Computed values

| Crystal | Space group | Case | Theory | Remark | Result |
|---|---|---|---|---|---|
| NdVO4 | P21/c | - | DFT-r2SCAN | - | formation energy -3.22 eV/atom |
| monoclinic Au1 Ca2 P1 | No. 11 | temperature: 300 | derived from AMSET without the carriers' screening of phonons (r2SCAN's bands fitted to HSE06's, with spin-orbit coupling), and from the phonons' Boltzmann equation (r2SCAN) | - | peak n-type ZT at 600 K with the lattice thermal conductivity scaled from 300 K 0.49 |
| tetragonal cuprous sulfide | No. 96 | temperature: 300 | Boltzmann equation in the hybrid HSE06 | - | mode-averaged relative phonon linewidth ⟨Γ/ω⟩ (HSE06 + BTE, 300 K) 9.91 % |
| cubic As1 Rh2 | No. 225 | - | r2SCAN, harmonic | - | lowest zone-center optical phonon frequency from r2SCAN (imaginary modes shown as negative) 220 cm-1; frequency of the top phonon branch at Γ at the r2SCAN level, ignoring LO-TO splitting 243 cm-1; lowest r2SCAN vibrational frequency among modes that double the unit cell (negative for an imaginary mode) 115 cm-1; r²SCAN minimum phonon frequency (negative if imaginary, otherwise set to 0) 0 cm-1; highest lattice vibrational frequency from the r2SCAN meta-GGA 268 cm-1; r²SCAN mean phonon frequency 183 cm-1 |
| monoclinic Al1 As3 Cd1 Si1 | No. 9 | (310) surface | DFT-r2SCAN | - | surface energy 0.67 J/m² |
| monoclinic As2 O7 Si2 | No. 5 | - | DFT-r2SCAN | - | magnetic moment 0.00 Bohr magnetons per atom |
| CdGaPS | R3m | - | r2SCANh | - | theoretical smallest valence-to-conduction band separation at the same k-point 2.24 eV; theoretical E_g (with SOC) 2.22 eV; density ρ 4.55 g/cm3; formation energy ΔE_cp relative to the most competing phases 41 meV per atom |
| monoclinic C3 Mo2 U2 | No. 12 | (31-1) surface | DFT-PBEsol | - | surface energy 2.21 J/m² |
| rhombohedral C2 Si3 | No. 160 | - | r2SCAN+rVV10 | - | density ρ 3.09 g/cm3; formation energy ΔE_cp relative to the most competing phases 227 meV per atom; atomization energy per atom 6.01 eV/atom; total DOS at the Fermi energy 0.13 per eV per atom |
| hexagonal Al4 B16 Mg3 Sc1 | No. 191 | (0001) surface | DFT-r2SCAN | - | E_vac − E_F 3.03 eV |
| orthorhombic selenium dichloride | No. 19 | (001) surface | r2SCAN+D4 | - | ionisation energy 6.16 eV |
| tetragonal Ga1 Ge1 Li1 P2 S2 Zn1 | No. 113 | - | DFT-HSE06 | - | volume 19.9 Å³ per atom |
| orthorhombic lithium digermanate | No. 44 | temperature: 300 | Boltzmann equation in PET-MAD, on a structure that the potential relaxed and DFT didn't | - | MLIP-BTE ⟨κ_lat⟩ at 300 K 24.15 W m⁻¹ K⁻¹; phonon thermal conductivity in the direction of highest conductivity at 300 K from Boltzmann transport calculations with an ML potential 52.78 W m⁻¹ K⁻¹; κ_L along the lowest-κ direction at 300 K (MLIP, BTE) 7.80 W m⁻¹ K⁻¹; highest-to-lowest directional ratio of lattice thermal conductivity κ_l at 300 K obtained by solving the BTE with a machine learning potential (MLP) 6.77; κ_L,avg (300 K, isotopically pure, BTE, MLIP) 25.34 W m⁻¹ K⁻¹; average phonon linewidth as a percentage of frequency at 300 K from a BTE calculation with a machine learning potential (MLP) 1.07 % |
| trigonal Ga3 K1 P4 Zn1 | No. 156 | - | DFT-r2SCAN | - | density ρ 3.76 g/cm3; formation energy ΔE_cp relative to the most competing phases 36 meV per atom; atomization energy per atom 3.22 eV/atom |
| cubic Mg1 Ni3 O4 | No. 221 | temperature: 300, grain: 20 | Boltzmann equation in r2SCAN+U | - | mean relative phonon linewidth at 300 K (BTE, r2SCAN+U) 1.14 %; relative contribution of phonon coherences to the lattice thermal conductivity at 300 K (BTE, r2SCAN+U) 0.79 % |
| cubic Al1 W3 | No. 223 | - | DFT-r2SCAN | - | volume 15.4 Å³ per atom |
| orthorhombic Ag2 Lu1 Pd2 | No. 65 | spin-orbit: if heavy | the Boltzmann equation for a metal (r2SCAN, scaled by Ziman's formula, with PBEsol's spin-orbit correction) | - | phonon-limited resistivity at 77 K from the Ziman formula (r2SCAN, including any spin-orbit correction) 1.30 μΩ cm |
| tetragonal Au2 O4 Y1 | No. 88 | - | DFT-r2SCAN | - | magnetic moment 0.00 Bohr magnetons per atom |
| monoclinic Ca1 Co2 Ge1 O6 | No. 12 | - | DFT-r2SCAN | - | volume 11.3 Å³ per atom |
| hexagonal Cd1 In1 | No. 194 | - | r2SCAN+rVV10 | - | density ρ 7.37 g/cm3; formation energy ΔE_cp relative to the most competing phases 65 meV per atom; atomization energy per atom 1.92 eV/atom; total DOS at the Fermi energy 0.35 per eV per atom |
| hexagonal B1 Hf2 Te1 | No. 194 | - | DFT-r2SCAN | - | density ρ 11.03 g/cm3; atomization energy per atom 6.19 eV/atom; total DOS at the Fermi energy 0.471 per eV per atom |
| rhombohedral S3 Sc1 Sn1 | No. 148 | - | DFT-r2SCAN | - | incompressibility 46 GPa |
| CdIn7Ga2ON9 | P1 | - | DFT-r2SCAN | - | modulus of rigidity 59 GPa |
| tetragonal Hf1 Si1 Ta1 | No. 129 | - | r2SCAN, intrinsic part, bands filled at 300 K | - | intrinsic spin Hall conductivity calculated with r²SCAN -588 ħ/e S/cm; σ_SH (r2SCAN, spin ∥ spin current) 149 ħ/e S/cm |
| ZnGaAsS | Pmm2 | - | r2SCAN+rVV10 | - | density ρ 4.80 g/cm3; formation energy ΔE_cp relative to the most competing phases 33 meV per atom; atomization energy per atom 3.39 eV/atom |
| CdI2-type zirconium diselenide | - | - | optB86b-vdW | - | formation energy -1.37 eV/atom |
| monoclinic Hf1 O3 Rb2 | No. 11 | (011) surface | DFT-r2SCAN | perhaps lowered by a distortion | surface energy 0.37 J/m² |
| monoclinic Cs2 Sn1 Te3 | No. 12 | - | DFT-HSE06 | - | theoretical smallest valence-to-conduction band separation at the same k-point 1.65 eV |
| monoclinic As1 Cu1 Se1 Te1 | No. 11 | (102) surface | DFT-r2SCAN | - | surface energy 0.13 J/m² |
| cubic Al1 Ca3 N1 | No. 221 | (111) surface | DFT-r2SCAN | - | E_vac − E_F 3.30 eV |
| orthorhombic Mo1 Ta1 | No. 65 | - | DFT-r2SCAN | - | formation energy -0.20 eV/atom |
| orthorhombic B2 Co1 Fe1 | No. 26 | - | DFT-PBEsol | - | incompressibility 323 GPa |